oxygen vacancy in amorphous InGaZnO4 (cooling rate 3 K/ps), structure 6, 168 atoms per cell by r2SCAN + transition-state theory (remark: a learned potential made the glass; not checked against measurements) → log10 of the defect diffusion coefficient in cm²/s for charge state +2 at 100 °C -19.4, log10 of the defect diffusion coefficient in cm²/s for charge state +2 at 200 °C -15.6, log10 of the defect diffusion coefficient in cm²/s for charge state +2 at 300 °C -13.1, log10 of the defect diffusion coefficient in cm²/s for charge state +2 at 400 °C -11.4
hydrogen interstitial (H_i) in a-In-Ga-Zn-O with In:Ga:Zn = 1:3:6, structure 5, 154 atoms per cell by HISS + transition-state theory with r2SCAN prefactors (remark: a learned potential made the glass; the activation energy is too high, to judge by measurements; the highest saddle's energy is only estimated) → log10 of the defect diffusion coefficient in cm²/s for charge state +1 at 100 °C -21.8, log10 of the defect diffusion coefficient in cm²/s for charge state +1 at 200 °C -17.6, log10 of the defect diffusion coefficient in cm²/s for charge state +1 at 300 °C -14.8, log10 of the defect diffusion coefficient in cm²/s for charge state +1 at 400 °C -12.9
interstitial H in amorphous In-Ga-Zn oxide (In:Ga:Zn = 1:2:1), 171-atom sample no. 8 by HSE06 + transition-state theory with r2SCAN prefactors (remark: a learned potential made the glass; the activation energy is too high, to judge by measurements) → log D (base 10, D in cm²/s) at 100 °C with EF pinned at the CBM and trapping in the -1 charge state -23.3, log D (base 10, D in cm²/s) at 200 °C with EF pinned at the CBM and trapping in the -1 charge state -18.6, log D (base 10, D in cm²/s) at 300 °C with EF pinned at the CBM and trapping in the -1 charge state -15.5, log D (base 10, D in cm²/s) at 400 °C with EF pinned at the CBM and trapping in the -1 charge state -13.3
interstitial H in amorphous Ga-Zn oxide (Ga:Zn = 2:1), 168-atom sample no. 2 by HSE06 (relaxed in HSE06) + transition-state theory with r2SCAN prefactors (remark: a learned potential made the glass; the activation energy is too high, to judge by measurements) → log10 of the defect diffusion coefficient in cm²/s for charge state +1 at 100 °C -16.8, log10 of the defect diffusion coefficient in cm²/s for charge state +1 at 200 °C -13.6, log10 of the defect diffusion coefficient in cm²/s for charge state +1 at 300 °C -11.5, log10 of the defect diffusion coefficient in cm²/s for charge state +1 at 400 °C -10.1